Calculated properties

r2SCAN+rVV10//rev-vdW-DF2 run on Si2H6 decomposition (Si2H6* → 2 SiH3*) on Si-terminated tetragonal WSi2(112) predosed with 18.5 W per nm², periodic surface cell of 1.24 square nanometres (remark: the same calculation in rev-vdW-DF2 missed its lab check on clean surfaces' barriers; an adsorbed state may be short-lived; the layer is metastable; only an estimate, as no saddle converged; a reactant or product has no intact minimum) finished: reverse barrier referenced to the products adsorbed separately = 1.95 eV
RPBE//rev-vdW-DF2 run on surface dissociation of OH* to H* + O* on Rh(111) precovered by oxygen (9.9 atoms nm⁻²), periodic surface cell of 1.01 square nanometres (remark: the layer rearranges into a higher form than its reference, and a lower one may exist; the search may have missed a lower arrangement of the layer) finished: reverse barrier referenced to the products adsorbed separately = 0.78 eV
RPBE//rev-vdW-DF2 run on HI decomposition (HI* → H* + I*) over F-modified Ru(0001) with 11.8 F adatoms per nm², periodic surface cell of 1.02 square nanometres finished: reverse barrier referenced to the products adsorbed separately = 1.49 eV
r2SCAN+rVV10//rev-vdW-DF2 run on the reaction TaI* → Ta* + I* on Si-terminated TaSi2(10-12) precovered with 15.7 Si per nm², 1.53 nm² cell (remark: the same calculation in rev-vdW-DF2 missed its lab check on clean surfaces' barriers; the surface itself rearranges; the layer rearranges into a lower form than its reference; an adsorbed state may be short-lived; counts from the reactant's rearranged layer; the top may be too high, as its layer is in a higher form than the reactant's; the layer is metastable) finished: reverse barrier referenced to the products adsorbed separately = 0.30 eV
r2SCAN+rVV10//rev-vdW-DF2 run on the reaction SiH3Cl* → SiH2Cl* + H* on Co/Si-terminated CoSi(100) precovered with 3.4 CH2CHCH2 per nm², 1.17 nm² cell (remark: the same calculation in rev-vdW-DF2 missed its lab check on clean surfaces' barriers; the layer rearranges into a higher form than its reference, and a lower one may exist; the slab's lower magnetic state isn't used) finished: reverse barrier referenced to the products adsorbed separately = 0.88 eV, Ea,app (from the gas-phase reactant) = -1.00 eV, ΔΔE_TS (covered − clean, each vs. gas phase) = 0.40 eV
rev-vdW-DF2 run on splitting of surface-bound Si3H8 into surface-bound SiH3SiH2SiH2 and one hydrogen adatom on the Si termination of C54-TiSi2(111) precovered with N(CH3)2 at an areal density of 3.7 nm⁻², periodic surface cell of 1.36 square nanometres (remark: this method missed its lab check on clean surfaces' barriers; the layer rearranges into a higher form than its reference, and a lower one may exist; an adsorbed state may be short-lived; the surface itself rearranges) finished: reverse barrier referenced to the products adsorbed separately = 1.01 eV
rev-vdW-DF2 run on the reaction HCOOH* → HCO* + OH* on Mo(321) precovered with 10.8 F per nm², 1.11 nm² cell (remark: this method missed its lab check on clean surfaces' barriers; the layer rearranges into a higher form than its reference, and a lower one may exist) finished: reverse barrier referenced to the products adsorbed separately = 1.40 eV
RPBE//rev-vdW-DF2 run on HCN* → CN* + H* on Si-terminated Mo3Si(110) with 17.7 Si/nm² preadsorbed, periodic surface cell of 1.35 square nanometres (remark: the surface itself rearranges; the layer rearranges into a lower form than its reference; the search may have missed a lower arrangement of the layer; the saddle is mainly another motion than the bond's breaking) finished: reverse barrier referenced to the products adsorbed separately = 0.49 eV
r2SCAN+rVV10//rev-vdW-DF2 run on the reaction SiH2Cl2* → SiH2Cl* + Cl* on Si-terminated CoSi2(111) precovered with 5.4 Co per nm², 1.12 nm² cell (remark: the same calculation in rev-vdW-DF2 missed its lab check on clean surfaces' barriers; may include the slab's own magnetism; the barrier may be far too high, as the path may not begin at the reactant's lowest pose; the program warned about an electronic state) finished: reverse barrier referenced to the products adsorbed separately = 2.35 eV
rev-vdW-DF2 run on reaction Al(CH3)* → Al* + CH3* on Al/Rh-terminated RhAl(110) precovered with 4.0 Cl per nm², periodic surface cell of 1.01 square nanometres (remark: this method missed its lab check on clean surfaces' barriers; the layer rearranges into a higher form than its reference, and a lower one may exist; an adsorbed state may be short-lived; the barrier may be too high, as the path starts above the reactants' lowest state) finished: reverse barrier referenced to the products adsorbed separately = 0.34 eV
RPBE//rev-vdW-DF2 run on the reaction SiH3Cl* → SiH3* + Cl* on Si-terminated PtSi(011) (axes b < a < c) precovered with 6.3 Cl per nm², 1.58 nm² cell (remark: the layer rearranges into a higher form than its reference, and a lower one may exist; the surface itself rearranges) finished: reverse barrier referenced to the products adsorbed separately = 1.47 eV
r2SCAN+rVV10//rev-vdW-DF2 run on SiH3Cl* dissociation to SiH2Cl* and H* on the Ni/Si-terminated NiSi(111) surface at a preadsorbed CO coverage of 8.6 nm⁻², periodic surface cell of 1.16 square nanometres (remark: the same calculation in rev-vdW-DF2 missed its lab check on clean surfaces' barriers; the surface itself rearranges; the layer rearranges into a higher form than its reference, and a lower one may exist) finished: reverse barrier referenced to the products adsorbed separately = 1.19 eV
RPBE//rev-vdW-DF2 run on the reaction N2O* → NO* + N* on Ir(111) precovered with 2.9 PF3 per nm², 1.03 nm² cell (remark: the barrier may be too high, as the path starts above the reactants' lowest state; the saddle has no imaginary mode on a rigid slab; an earlier saddle may be higher) finished: reverse barrier referenced to the products adsorbed separately = 1.62 eV, Ea,app (from the gas-phase reactant) = 0.80 eV, ΔΔE_TS (covered − clean, each vs. gas phase) = 0.22 eV
RPBE//rev-vdW-DF2 run on the reaction Al(CH3)3* → Al(CH3)2* + CH3* on Al/Ir-terminated IrAl(110) precovered with 9.8 F per nm², 1.02 nm² cell (remark: the surface itself rearranges; an adsorbed state may be short-lived; the layer rearranges into a higher form than its reference, and a lower one may exist; the layer has a lower arrangement that the search missed; the search may have missed a lower arrangement of the layer; may include a further rebuilding of the surface; an earlier saddle may be higher) finished: reverse barrier referenced to the products adsorbed separately = 1.40 eV
rev-vdW-DF2 run on elementary step Si3H8* → SiH3SiH2SiH2* + H* on NbSi2(10-12) (Si termination) with CH3O pre-adsorbed at 7.8 per nm², periodic surface cell of 1.53 square nanometres (remark: this method missed its lab check on clean surfaces' barriers; the surface itself rearranges; the layer rearranges into a higher form than its reference, and a lower one may exist; the barrier may be too high, as the path starts above the reactants' lowest state) finished: reverse barrier referenced to the products adsorbed separately = 1.62 eV
r2SCAN+rVV10//rev-vdW-DF2 run on AlH(CH3)2* → AlH(CH3)* + CH3* on N(CH3)2-precovered (4.3 nm⁻²) Al/Sc-terminated Al3Sc(111), periodic surface cell of 1.16 square nanometres (remark: the same calculation in rev-vdW-DF2 missed its lab check on clean surfaces' barriers; the layer rearranges into a higher form than its reference, and a lower one may exist; the barrier may be far too high, as the path may not begin at the reactant's lowest pose; the surface itself rearranges) finished: reverse barrier referenced to the products adsorbed separately = 1.38 eV